First-principles data

DFT (PBEsol) predicts that a thin (11-20)-oriented layer of YAlO3 (yttrium monoaluminate) (thickness ≈ 8 Å, indices referred to the ordered cell) has a cell parameter a of 5.181 Å, a lattice parameter b of 7.381 Å, a mean distance to the closest neighbouring atom of 1.929 Å and a distance between the outermost atomic planes of 7.138 Å. r2SCAN meta-GGA predicts that the Bi_Sn defect (next to 4 Si) in SnGeSi in P3m1, trigonal (1 out of 8) has a cell parameter a of 4.190 Å, a c-axis lattice parameter of 10.29 Å, a mean dopant–neighbour distance over the 4 closest atoms of 2.704 Å and an atomic volume change ΔΩ/Ω0 of 1.357 %. DFT (PBE) gives the C_P defect (site 6 of 6) in AlGa3B2P6 in Pm, monoclinic (16.7% C doping) a cell parameter a of 6.395 Å, a lattice parameter b of 3.326 Å, a c-axis lattice parameter of 8.988 Å, a mean dopant–neighbour distance over the 4 closest atoms of 1.931 Å and an atomic volume change ΔΩ/Ω0 of -9.047 %. DFT-LDA gives the In_Pb defect in Ca2Au2Pb in P4/mbm, tetragonal (1 out of 6) a cell parameter a of 7.828 Å, a c-axis lattice parameter of 3.752 Å, a mean dopant–neighbour distance over the 14 closest atoms of 3.382 Å and an atomic volume change ΔΩ/Ω0 of -0.457 %. DFT (PBEsol) predicts that rock-salt strontium monoselenide in Fm-3m, cubic has a cell parameter a of 6.204 Å, a density of 4.634 g cm⁻³, a mean distance to the closest neighbouring atom of 3.102 Å and an average distance d_avg from Sr to the 6 nearest atoms of 3.102 Å. When it is measured, a = 6.23 Å (cF8) and the density is 4.54 g/cm³. DFT (PBEsol) gives tetragonal barium iron arsenide a cell parameter a of 3.908 Å, a c-axis lattice parameter of 12.34 Å, a density of 7.028 g cm⁻³, a mean distance to the closest neighbouring atom of 2.502 Å and a shortest interatomic distance d_min of 2.291 Å. Experiment gives it a = 3.962, c = 13.017 Å (ThCr2Si2 type, 298 K). DFT (PBEsol) gives MnFeNi2 in I-4m2, tetragonal (remark: not the ground state) a cell parameter a of 3.496 Å, a c-axis lattice parameter of 7.359 Å, a density of 8.425 g cm⁻³, a mean distance to the closest neighbouring atom of 2.472 Å and a shortest interatomic distance d_min of 2.472 Å. DFT (PBE) gives cadmoselite (cadmium(II) selenide) a cell parameter a of 4.374 Å and a c-axis lattice parameter of 7.141 Å. Experimentally, it has a = 4.3 Å (hexagonal, point group 6mm, single crystal). r2SCAN+D3(BJ) predicts that the I_Se defect (site 3 of 3) in ordered GaSe0.75S0.25 in Pm, monoclinic (1 out of 12) has a cell parameter a of 6.476 Å, a lattice parameter b of 3.734 Å, a c-axis lattice parameter of 8.246 Å, a mean dopant–neighbour distance over the 3 closest atoms of 2.771 Å and an atomic volume change ΔΩ/Ω0 of 1.289 %. PBE+D3(BJ) predicts that In2Ga2TeSe3 in P3m1 has a cell parameter a of 3.960 Å, a c-axis lattice parameter of 16.74 Å, a density of 5.359 g cm⁻³, a mean distance to the closest neighbouring atom of 2.604 Å and an average distance d_avg from Te to the 3 nearest atoms of 2.796 Å. DFT (PBEsol) predicts that Au substituting for Ni in NiCO3 in R-3c (1 in 8) has a cell parameter a of 4.616 Å, a c-axis lattice parameter of 14.78 Å, a mean dopant–neighbour distance over the 6 closest atoms of 2.259 Å and an atomic volume change ΔΩ/Ω0 of 3.947 %. DFT (PBEsol) gives Cu2In2S3Se in C2 a cell parameter a of 12.47 Å, a lattice parameter b of 5.552 Å, a c-axis lattice parameter of 5.547 Å and a conventional unit-cell parameter β of 116.3 °. DFT (PBEsol) gives ZrCuSi2 in P4/nmm, tetragonal a cell parameter a of 3.669 Å and a c-axis lattice parameter of 8.968 Å. DFT (PBE) predicts that the Mn_W defect (site 2 of 3) in WGeSi in Amm2, orthorhombic (25% Mn doping) has a cell parameter a of 9.223 Å, a lattice parameter b of 4.619 Å, a c-axis lattice parameter of 8.029 Å, a mean dopant–neighbour distance over the 10 closest atoms of 2.653 Å and an atomic volume change ΔΩ/Ω0 of -2.119 %. DFT (PBEsol) predicts that N substituting for C (site 1 of 2) in SiC in Cmc21 (under -1% of biaxial strain in the (10-10) plane, 25% N) has a cell parameter a of 3.053 Å, a lattice parameter b of 5.336 Å, a c-axis lattice parameter of 9.993 Å, a mean dopant–neighbour distance over the 4 closest atoms of 1.890 Å and an atomic volume change ΔΩ/Ω0 of -0.481 %. r2SCAN meta-GGA gives TiMoP2 in Imm2, orthorhombic a cell parameter a of 3.200 Å, a lattice parameter b of 3.303 Å, a c-axis lattice parameter of 11.16 Å, a density of 5.792 g cm⁻³, a mean distance to the closest neighbouring atom of 2.461 Å and a shortest interatomic distance d_min of 2.440 Å. PBE+D3(BJ) predicts that the Sb_Te defect in Mo2SSe2Te in P3m1, trigonal (+1.6% biaxial strain in the (0001) plane, 1/4 doping) has a cell parameter a of 3.349 Å, a c-axis lattice parameter of 12.68 Å, a mean dopant–neighbour distance over the 3 closest atoms of 2.778 Å and an atomic volume change ΔΩ/Ω0 of -0.312 %. DFT (PBEsol) gives ordered In0.5Al0.5Sb in P3m1, trigonal a cell parameter a of 4.470 Å, a c-axis lattice parameter of 7.363 Å, a density of 5.022 g cm⁻³, a mean distance to the closest neighbouring atom of 2.710 Å and a shortest interatomic distance d_min of 2.675 Å. r2SCAN+D3(BJ) gives the Ga_Sn defect (site 2 of 4) in SnSTe in P3m1, trigonal (8.33% Ga doping) a cell parameter a of 3.862 Å, a c-axis lattice parameter of 25.97 Å, a mean dopant–neighbour distance over the 6 closest atoms of 2.852 Å and an atomic volume change ΔΩ/Ω0 of 1.100 %. r2SCAN meta-GGA gives Ga substituting for Ge in W2GeSi3 in Cm (25% Ga) a cell parameter a of 8.556 Å, a lattice parameter b of 3.236 Å, a c-axis lattice parameter of 6.472 Å, a mean dopant–neighbour distance over the 10 closest atoms of 2.656 Å and an atomic volume change ΔΩ/Ω0 of -0.012 %. DFT (PBEsol) predicts that the F_O defect (site 5 of 5) in WReO6 in Pmma, orthorhombic (1 out of 24) has a cell parameter a of 5.352 Å, a lattice parameter b of 3.764 Å, a c-axis lattice parameter of 10.71 Å, a mean dopant–neighbour distance over the 2 closest atoms of 2.075 Å and an atomic volume change ΔΩ/Ω0 of 0.510 %. DFT (PBE) predicts that La substituting for Lu in LuTaO4 in P2/c (1 in 4) (remark: doubtful: this method may have relaxed the cell to another structure than the given one) has a cell parameter a of 5.097 Å, a lattice parameter b of 5.696 Å, a c-axis lattice parameter of 5.320 Å, a mean dopant–neighbour distance over the 6 closest atoms of 2.414 Å and an atomic volume change ΔΩ/Ω0 of 1.948 %. DFT (PBEsol) predicts that Li6AgZn in R-3m, rhombohedral has a cell parameter a of 4.498 Å, a c-axis lattice parameter of 22.03 Å, a density of 2.774 g cm⁻³, a mean distance to the closest neighbouring atom of 2.748 Å and a shortest interatomic distance d_min of 2.742 Å. DFT (PBE) gives ZrTaSiGe in Pmmm, orthorhombic a cell parameter a of 3.833 Å, a lattice parameter b of 3.769 Å, a c-axis lattice parameter of 4.866 Å, a density of 8.807 g cm⁻³, a mean distance to the closest neighbouring atom of 2.688 Å and an average distance d_avg from Zr to the 4 nearest atoms of 2.688 Å.